Computed values

Calculations on an In atom (with a share of the trapped electrons; neighbours O at 2.05, 2.13 and 2.18 Å; nearest metal In at 2.80 Å; 4.16 Å from the defect) at an O vacancy holding one H (charge -1; as H on metal; the missing O was bonded to 2 In and 2 Ga; nearest metals Ga at 1.8 Å, Ga at 2.3 Å, In at 2.5 Å, Zn at 3.4 Å and In at 3.5 Å) in amorphous InGaZnO$_{4}$ quenched at 270 K/ps with LAK on r²SCAN geometries (remark: such values missed their lab check, which had only other elements; a learned potential made the glass; the structure isn't a minimum in HSE06; it may ionize in a larger cell; metals trap two of the electrons, and in HSE06 such forms are almost never as stable as charge +1; includes a lasting rearrangement of the glass) yield a ¹¹⁵In quadrupole coupling C_Q (eQV_zz/h) of 302 MHz and an EFG tensor asymmetry of 0.69. With r2SCAN, we obtain for an In atom (bonded to 5 O; 3.72 Å from the defect) at an O vacancy holding one H (charge +1; as H on metal; the missing O was bonded to 4 In; nearest metals In at 2.0 Å, In at 2.3 Å, In at 2.6 Å, In at 2.6 Å and In at 3.5 Å) in amorphous In-Ga-Zn oxide (In:Ga:Zn = 4:1:1) (remark: not checked against measurements; a learned potential made the glass; without the cell's charged background, about 0.2 eV higher per unit of positive charge; with the core hole its sign may differ) an initial-state indium 1s core-electron binding energy minus its mean value in the film without defects of 0.10 eV and an initial-state chemical shift of the In 1s XPS binding energy from the same atom's defect-free value of 0.12 eV. Calculations on wolfram (Im$\bar{3}$m, #229) (in tension along [221], other stresses relaxed) with PBEsol (remark: not checked against measurements) yield a critical engineering strain ε$_{c}$ at peak tensile stress of 25 %. Calculations on adsorbed CH$_{3}$C(CH$_{2}$)OH on Cu(111) with rev-vdW-DF2 (remark: this method missed its lab check on binding energies) yield a harmonic Gibbs free energy of adsorption at 10 Pa and 200 °C of 0.59 eV, a harmonic Gibbs free energy of adsorption at 10 Pa and 300 °C of 0.83 eV and a harmonic Gibbs free energy of adsorption at 10 Pa and 400 °C of 1.07 eV. With ωB97M-V/SMD//B3LYP-D4, we obtain for Si–O bond scission in aqueous Si(OSiH$_{3}$)F$_{2}$-OSiH$_{3}$, a molecular model of SiO$_{2}$, by H2O with the aid of HF (3 further explicit waters, etchant at 1 mol/L, associative path) (remark: this method missed its lab check; the change with temperature is unreliable) a ΔG‡ at 80 °C (maximum rise in G from the reactants or any prior minimum) of 70.5 kJ mol⁻¹ and a common logarithm of the transition-state theory (TST) rate per bond per second in 1 molar etchant at 80 °C of 2.4. Calculations on one impact of a neutral 5 eV H atom on bare Si(100), with buckled dimers (p(2×2)) (incident along the normal, aimed at a point 0.1 Å from the highest Si atom, on a line that passes 0.10 Å from Si at the top and 1.82 Å from Si 1.4 Å below the top, slab at 0 K, at the moment of the greatest force on the projectile) with PBEsol on r²SCAN geometries (remark: not checked against measurements; one trajectory, not a mean) yield a PE vs. resting slab + distant projectile of 4.84 eV. Calculations on Al(C$_{2}$H$_{5}$)F$_{2}$* → AlF$_{2}$* + C$_{2}$H$_{5}$* on Al-terminated γ-TiAl(110) with RPBE//rev-vdW-DF2 (remark: no saddle was found on the path) yield a peak energy of the proposed reaction pathway with respect to the adsorbed reactant of 0.58 eV and an E$_{max}$ of the proposed path vs. gas-phase reactant of -0.67 eV. With DD-r²SCAN, we obtain for a rhenium-on-silicon substitution in β-trisilicon tetranitride (net spin 1 μB at charge -4 and 2 μB at charge -5, in a metastable form at charge -5) (remark: one charge is never the lowest (negative U); an unsure charge correction; such values missed their lab check) a luminescence band width at 0 K for capture of a hole by the defect with charge -5 of 0.47 eV. Calculations on Cu/Al(100), single adatom at a close-packed step with PBEsol yield an energy change for attachment to the step from the lower terrace, relative to the terrace site of -0.172 eV. With harmonic transition-state theory on rev-vdW-DF2, we obtain for the loss of one H atom from adsorbed CH$_{3}$CNHCH to the Rh(111) surface, leaving CH$_{3}$CNHC* and H* (remark: this method missed its lab check on barriers) a log10 of the rate constant of the forward reaction in s⁻¹ at 200 °C of 6.9, a log10 of the rate constant of the forward reaction in s⁻¹ at 300 °C of 8.1, a log10 of the rate constant of the forward reaction in s⁻¹ at 400 °C of 8.9 and a log10 of the backward rate constant in site⁻¹ s⁻¹ at 300 °C and unit coverages of 8.0. With r2SCAN, we obtain for strontium-doped R3m InGaZnO$_{4}$ with a dopant concentration of 3.1×10²¹ cm⁻³ (25% of the zinc sites) (crystal with Ga and Zn in separate layers, periodic array of neutral dopants, at the undoped r2SCAN lattice, no spin-orbit coupling) (remark: not checked against measurements) a number of delocalized host-band carriers per dopant atom of 0.00. With HSE06, we obtain for an yttrium-on-arsenic substitution in diarsenic triselenide (C2/m, #12) (on the 4i site with 6 Se neighbours at a mean 2.68 Å) (remark: this charge state isn't settled) an Y–Se nearest-neighbour bond length for charge 0 of 2.80 angstrom, an yttrium displacement from the lattice site in the 0 charge state of 0.19 angstrom, an Y–Se nearest-neighbour bond length for charge -2 of 2.78 angstrom and an yttrium displacement from the lattice site in the -2 charge state of 0.25 angstrom. With r²SCAN+rVV10, we obtain for (001)-oriented polar orthorhombic Hf$_{0.5}$Zr$_{0.5}$O$_{2}$ (space group Pca2_1) between short-circuited (110)-oriented tungsten electrodes (8 cation planes thick, ordered alloy, bcc W strained to fit the film, abrupt single-domain model, polarization counted from cubic fluorite, with 1/2 O removed for each outermost cation at its top interface, polarized away from the top interface, planes counted from the interface that the polarization points away from) (remark: not checked against measurements) a layer-resolved density of states at E$_{F}$ for cation layer 1 of 0.22 per eV per cation, a layer-resolved density of states at E$_{F}$ for cation layer 2 of 0.0089 per eV per cation, a layer-resolved density of states at E$_{F}$ for cation layer 3 of 0.00054 per eV per cation, a layer-resolved density of states at E$_{F}$ for cation layer 4 of 5.4e-05 per eV per cation, a layer-resolved density of states at E$_{F}$ for cation layer 5 of 5e-05 per eV per cation and a layer-resolved density of states at E$_{F}$ for cation layer 6 of 0.00056 per eV per cation. With LDA on r²SCAN geometries, we obtain for shear displacement of 1/3[$\bar{1}$2$\bar{1}$0] across the (10$\bar{1}$0) slip plane in hafnium metal (P6$_{3}$/mmc, #194) (under 2% tensile biaxial strain in the plane) (remark: not checked against measurements) an unstable stacking energy, atoms relaxed only perpendicular to the fault plane of 426 mJ/m². With r2SCAN, we obtain for a vacant N site near the interface of Si$_{3}$N$_{4}$ on both polar faces of GaN (4.0 Å into the amorphous Si3N4 from interface 2, the N face, (000-1), of GaN against Si3N4, at a site bonded to 3 Si) (remark: one site in one model; a metastable level in HSE06; the same calculation in HSE06 missed its lab check) an ε(+2/+1) − E$_{VBM}$, GaN of 0.71 eV. With r²SCAN+rVV10//rev-vdW-DF2, we obtain for the loss of one H atom from adsorbed CHCHCCHCHC to the Ni(111) surface, leaving CCHCHCCHC* and H* (remark: the same calculation in rev-vdW-DF2 missed its lab check) a forward barrier E$_{a}$,fwd, referenced to the adsorbed reactant of 0.70 eV.